First-principles data

Crystal & Symmetry & System & Theory & Remark & Result \\
\hline
SrTiSi2O7 & Cmcm, no. 63 & electrons as charge carriers & HSE06 with spin–orbit coupling & - & thermoelectric power at 600 K and a carrier density of 1e+18 cm⁻³ -785 μV K⁻¹; thermoelectric power at 600 K and a carrier density of 1e+19 cm⁻³ -587 μV K⁻¹; thermoelectric power at 600 K and a carrier density of 1e+20 cm⁻³ -388 μV K⁻¹; thermoelectric power at 600 K and a carrier density of 1e+21 cm⁻³ -190 μV K⁻¹ \\
Ba3Sc(CO3)F7 & Cmcm, no. 63 & electrons as charge carriers & HSE06 with spin–orbit coupling & The electrons are so heavy that they may hop rather than move in bands, which the calculation assumes & thermoelectric power at 600 K and a carrier density of 1e+18 cm⁻³ -790 μV K⁻¹; thermoelectric power at 600 K and a carrier density of 1e+19 cm⁻³ -592 μV K⁻¹; thermoelectric power at 600 K and a carrier density of 1e+20 cm⁻³ -393 μV K⁻¹; thermoelectric power at 600 K and a carrier density of 1e+21 cm⁻³ -192 μV K⁻¹ \\
ordered Mg0.5Hg0.5Te & Pmn2_1, no. 31 & electrons as charge carriers & r2SCAN with spin–orbit coupling & - & thermoelectric power at 600 K and a carrier density of 1e+18 cm⁻³ -310 μV K⁻¹; thermoelectric power at 600 K and a carrier density of 1e+19 cm⁻³ -138 μV K⁻¹; thermoelectric power at 600 K and a carrier density of 1e+20 cm⁻³ -51 μV K⁻¹ \\
γ-barium pentafluoroaluminate & P2_1, no. 4 & electrons as charge carriers & r2SCAN with spin–orbit coupling & - & thermoelectric power at 600 K and a carrier density of 1e+18 cm⁻³ -497 μV K⁻¹; thermoelectric power at 600 K and a carrier density of 1e+19 cm⁻³ -302 μV K⁻¹; thermoelectric power at 600 K and a carrier density of 1e+20 cm⁻³ -126 μV K⁻¹ \\
barium peroxide & C2/c, no. 15 & electrons as charge carriers & HSE06 with spin–orbit coupling & - & thermoelectric power at 600 K and a carrier density of 1e+18 cm⁻³ -624 μV K⁻¹; thermoelectric power at 600 K and a carrier density of 1e+19 cm⁻³ -426 μV K⁻¹; thermoelectric power at 600 K and a carrier density of 1e+20 cm⁻³ -234 μV K⁻¹; thermoelectric power at 600 K and a carrier density of 1e+21 cm⁻³ -91 μV K⁻¹ \\
BaCu3InS4 & Ama2 & electrons & HSE06 with spin–orbit coupling & - & thermoelectric power at 600 K and a carrier density of 1e+18 cm⁻³ -415 μV K⁻¹; thermoelectric power at 600 K and a carrier density of 1e+19 cm⁻³ -224 μV K⁻¹; thermoelectric power at 600 K and a carrier density of 1e+20 cm⁻³ -78 μV K⁻¹ \\
In3SbS6 & P21/m & electrons & r2SCAN with spin–orbit coupling & - & thermoelectric power at 600 K and a carrier density of 1e+18 cm⁻³ -648 μV K⁻¹; thermoelectric power at 600 K and a carrier density of 1e+19 cm⁻³ -450 μV K⁻¹; thermoelectric power at 600 K and a carrier density of 1e+20 cm⁻³ -256 μV K⁻¹; thermoelectric power at 600 K and a carrier density of 1e+21 cm⁻³ -96 μV K⁻¹ \\
SnGe(PO4)2 & C2/m, no. 12 & electrons as charge carriers & r2SCAN with spin–orbit coupling & - & thermoelectric power at 600 K and a carrier density of 1e+18 cm⁻³ -650 μV K⁻¹; thermoelectric power at 600 K and a carrier density of 1e+19 cm⁻³ -454 μV K⁻¹; thermoelectric power at 600 K and a carrier density of 1e+20 cm⁻³ -280 μV K⁻¹; thermoelectric power at 600 K and a carrier density of 1e+21 cm⁻³ -146 μV K⁻¹ \\
CdZnTeSe & Cc, no. 9 & hole-type charge carriers & HSE06 with spin–orbit coupling & - & thermoelectric power at 600 K and a carrier density of 1e+18 cm⁻³ 555 μV K⁻¹; thermoelectric power at 600 K and a carrier density of 1e+19 cm⁻³ 361 μV K⁻¹; thermoelectric power at 600 K and a carrier density of 1e+20 cm⁻³ 190 μV K⁻¹; thermoelectric power at 600 K and a carrier density of 1e+21 cm⁻³ 71 μV K⁻¹ \\
BaAl2(P2O7)2 & P-1 & electrons & HSE06 with spin–orbit coupling & - & thermoelectric power at 600 K and a carrier density of 1e+18 cm⁻³ -524 μV K⁻¹; thermoelectric power at 600 K and a carrier density of 1e+19 cm⁻³ -327 μV K⁻¹; thermoelectric power at 600 K and a carrier density of 1e+20 cm⁻³ -147 μV K⁻¹; thermoelectric power at 600 K and a carrier density of 1e+21 cm⁻³ -30 μV K⁻¹ \\
MgPd2PtO6 & Cmmm, no. 65 & electrons as charge carriers & r2SCAN with spin–orbit coupling & The undoped crystal's own electrons and holes change the coefficient by 10 μV/K or more up to 10²⁰ per cm³ at 300 K, up to 10²¹ at 600 K and up to 10²¹ at 900 K, and the second set's often at heavier doping and lower temperature too. Those values, of which some even have their sign reversed, hang on the gap, and on giving electrons and holes the same relaxation time. r2SCAN usually makes a gap too narrow. HSE06 gives these bands a gap of 0.32 eV & thermoelectric power at 600 K and a carrier density of 1e+18 cm⁻³ 98 μV K⁻¹; thermoelectric power at 600 K and a carrier density of 1e+19 cm⁻³ 96 μV K⁻¹; thermoelectric power at 600 K and a carrier density of 1e+20 cm⁻³ 73 μV K⁻¹; thermoelectric power at 600 K and a carrier density of 1e+21 cm⁻³ -103 μV K⁻¹ \\
ZnBeSe2 & Pmn2_1, no. 31 & hole-type charge carriers & HSE06 with spin–orbit coupling & - & thermoelectric power at 600 K and a carrier density of 1e+18 cm⁻³ 543 μV K⁻¹; thermoelectric power at 600 K and a carrier density of 1e+19 cm⁻³ 348 μV K⁻¹; thermoelectric power at 600 K and a carrier density of 1e+20 cm⁻³ 172 μV K⁻¹; thermoelectric power at 600 K and a carrier density of 1e+21 cm⁻³ 68 μV K⁻¹ \\